Ti2Sn (P63/mmc), Ca substituting for Sn, 1 in 12 by DFT-PBEsol (remark: doubtful: the average over energy may be far from the value at the Fermi level itself, and can even change the other way) => electronic DOS in a window of about ±0.4 eV centered on the Fermi energy 1.007 states/eV per atom
Pd8InSn2 (Immm) by DFT-r2SCAN => electronic DOS in a window of about ±0.4 eV centered on the Fermi energy 0.314 states/eV per atom
Al11Sr3 (Immm), neutral Al-site vacancy (5-fold site), supercell of 42 atoms by DFT-HSE06 => electronic DOS in a window of about ±0.4 eV centered on the Fermi energy 0.340 states/eV per atom
CsCl-type LiPb by DFT-r2SCAN => electronic DOS in a window of about ±0.4 eV centered on the Fermi energy 0.311 states/eV per atom
Al8Co2Fe (Immm), neutral Co-site vacancy, supercell of 33 atoms by MVS (remark: not the ground state) => electronic DOS in a window of about ±0.4 eV centered on the Fermi energy 0.297 states/eV per atom, spin polarization near the Fermi level -0.20 %, total spin moment per cell 4.155 μ_B, maximum site-projected spin moment 1.935 μ_B
Cu3Ga4GeSr2 (P-4m2), Sn substituting for Ge, sublattice concentration 1/4 by BEEF-vdW => electronic DOS in a window of about ±0.4 eV centered on the Fermi energy 0.396 states/eV per atom
Ca4Pd2Au (R-3m) by DFT-HSE06 => electronic DOS in a window of about ±0.4 eV centered on the Fermi energy 0.401 states/eV per atom
TiTaNbCo9 (Amm2), neutral Co vacancy (next to 8 Co, 2 Nb and 2 Ti), 24-atom cell by DFT-r2SCAN => electronic DOS in a window of about ±0.4 eV centered on the Fermi energy 0.681 states/eV per atom, spin polarization near the Fermi level -76.91 %, total spin moment per cell 11.74 μ_B, maximum site-projected spin moment 1.382 μ_B
Nb14PtW (Cmmm), neutral interstitial C atom, supercell of 32 atoms by DFT-HSE06 => electronic DOS in a window of about ±0.4 eV centered on the Fermi energy 0.739 states/eV per atom
C2HfN2Ti3 (R-3m) by DFT-HSE06 => electronic DOS in a window of about ±0.4 eV centered on the Fermi energy 0.254 states/eV per atom
FeGe3Mn5 (P6_3/mcm), Co substituting for Mn (11-fold site), sublattice concentration 1/20 by DFT-r2SCAN => electronic DOS in a window of about ±0.4 eV centered on the Fermi energy 0.563 states/eV per atom, spin polarization near the Fermi level -41.65 %, total spin moment per cell 74.07 μ_B, maximum site-projected spin moment 3.589 μ_B
Cr2PdTe4 (I4_1/amd), Pb substituting for Cr, sublattice concentration 1/8 by DFT (LDA) => electronic DOS in a window of about ±0.4 eV centered on the Fermi energy 0.522 states/eV per atom, spin polarization near the Fermi level 19.67 %, total spin moment per cell 17.03 μ_B, maximum site-projected spin moment 2.985 μ_B
CdGe2Na6 (C2/m), Sb substituting for Cd, sublattice concentration 1/4 by DFT (LDA) => electronic DOS in a window of about ±0.4 eV centered on the Fermi energy 0.297 states/eV per atom
SbScSeTe2 (C2/m) by r²SCAN+D3(BJ) => electronic DOS in a window of about ±0.4 eV centered on the Fermi energy 0.183 states/eV per atom
neptunium antimonide (NpSb) (Fm-3m) by DFT-PBEsol => electronic DOS in a window of about ±0.4 eV centered on the Fermi energy 3.515 states/eV per atom, spin polarization near the Fermi level 94.87 %, maximum site-projected spin moment 3.617 μ_B [experiment: ordered moment 2.5 μB (for Np, 4.2 K)]
D022 vanadium trialuminide, Mn substituting for Al (site 2 of 2), sublattice concentration 1/27 by DFT (LDA) => electronic DOS in a window of about ±0.4 eV centered on the Fermi energy 0.425 states/eV per atom, spin polarization near the Fermi level 2.21 %, total spin moment per cell 3.796 μ_B, maximum site-projected spin moment 2.782 μ_B
InNi6Sn (P4/mmm), neutral Ni-site vacancy (next to 8 Ni and 4 Sn), supercell of 32 atoms by DFT-r2SCAN => electronic DOS in a window of about ±0.4 eV centered on the Fermi energy 0.769 states/eV per atom, spin polarization near the Fermi level -35.80 %, maximum site-projected spin moment 0.299 μ_B
CdSn2Te3 (I4/mmm), neutral Cd-site vacancy, supercell of 30 atoms by optPBE-vdW => electronic DOS in a window of about ±0.4 eV centered on the Fermi energy 0.324 states/eV per atom
NbSnS3Se (Pm) by DFT (LDA) => electronic DOS in a window of about ±0.4 eV centered on the Fermi energy 0.368 states/eV per atom
Ca6NiAs2 (P-62m), neutral As vacancy, 27-atom cell by r²SCAN+rVV10 => electronic DOS in a window of about ±0.4 eV centered on the Fermi energy 0.468 states/eV per atom
Mo2RuTi2 (I4/mmm) by DFT-r2SCAN => electronic DOS in a window of about ±0.4 eV centered on the Fermi energy 0.527 states/eV per atom
Au2Sn3 (P6_3/mmc), neutral Sn-site vacancy (4-fold site), supercell of 40 atoms by WC => electronic DOS in a window of about ±0.4 eV centered on the Fermi energy 0.411 states/eV per atom
MoTa3Zn8 (P3m1) by BEEF-vdW => electronic DOS in a window of about ±0.4 eV centered on the Fermi energy 0.392 states/eV per atom
Au2Sn2Zn3 (P6_3/mmc), Cu substituting for Au (11-fold site), sublattice concentration 1/12 by DFT-PBEsol => electronic DOS in a window of about ±0.4 eV centered on the Fermi energy 0.326 states/eV per atom
NbMo2Se4Te2, Bi substituting for Mo (next to 6 Se) in a sheet, 1 in 6 by DFT-PBEsol => electronic DOS in a window of about ±0.4 eV centered on the Fermi energy 0.441 states/eV per atom
SbSc2Te (P4/mmm), P substituting for Te, sublattice concentration 1/8 by DFT-r2SCAN => electronic DOS in a window of about ±0.4 eV centered on the Fermi energy 0.443 states/eV per atom
Ru9Ta2W (P4/mmm) by v2-sregTM => electronic DOS in a window of about ±0.4 eV centered on the Fermi energy 1.048 states/eV per atom
AlNi5Pt6 (C2/m), Ir substituting for Pt (next to 1 Al, 7 Ni and 4 Pt), 16.7% Ir doping by DFT (LDA) => electronic DOS in a window of about ±0.4 eV centered on the Fermi energy 1.493 states/eV per atom, spin polarization near the Fermi level -8.60 %, total spin moment per cell 1.391 μ_B, maximum site-projected spin moment 0.316 μ_B
Hf5Zr2C3N4 (Cm) by DFT-PBEsol => electronic DOS in a window of about ±0.4 eV centered on the Fermi energy 0.240 states/eV per atom
Pt2Si3 (P6_3/mmc), Ga substituting for Si (6-fold site), sublattice concentration 1/24 by DFT-PBEsol => electronic DOS in a window of about ±0.4 eV centered on the Fermi energy 0.292 states/eV per atom
PtS4V (C2/m) by HSE06+D3(BJ) => electronic DOS in a window of about ±0.4 eV centered on the Fermi energy 0.126 states/eV per atom, spin polarization near the Fermi level 62.18 %, maximum site-projected spin moment 1.228 μ_B
Ca2Rh (Fm-3m), Pb substituting for Rh, sublattice concentration 1/16 by HSE12s => electronic DOS in a window of about ±0.4 eV centered on the Fermi energy 0.458 states/eV per atom